DFT results

Ba3Zn2Sn7 in Cmmm by r2SCAN => CIELAB lightness 81, colour parameter a* 0.00, b* coordinate in CIELAB colour space 5, chroma C* 5
Ca3IrSn3 in C2/m by r2SCAN => volume 26.7 Å³/atom
Y6Al3O in Cmc2_1 by r2SCAN => mean Y Bader volume 21.5 Å^3, mean Al Bader volume 37.7 Å^3, mean O Bader volume 14.3 Å^3
ThBiSb in P4/nmm by r2SCAN+rVV10 => bismuth 6p band centre (filled states only, Fermi level at zero) -2.80 eV, occupation n_5s per Sb atom 1.5, antimony 5s band centre (filled states only, Fermi level at zero) -8.78 eV, occupation n_5p per Sb atom 3.6, antimony 5p band centre (filled states only, Fermi level at zero) -1.98 eV
6H-perovskite Ba3YbRu2O9 by r2SCAN => interband ε2 at 3 eV 2.7, interband ε2 at 5 eV 2.6
Fe2IrPd2Pt2 in C2/m by r2SCAN => electronic density of states N(EF) with SO coupling 0.68 per eV per atom
Au4Ge2Bi3 in P-1 by r2SCAN => plasma energy ħω_p 5.44 eV, rms Fermi velocity ⟨v_F²⟩^(1/2) 8.21 ×10⁵ m/s, ρλ 14.5 ×10⁻¹⁶ Ω m², minimum plasma frequency 4.88 eV, ωp,max 5.80 eV, figure of merit ρλ along the optimal transport axis 13.4 ×10⁻¹⁶ Ω m²
C15H14BrNO4 in P1 by r2SCAN+rVV10 => effective mass of electrons 6.30 m_e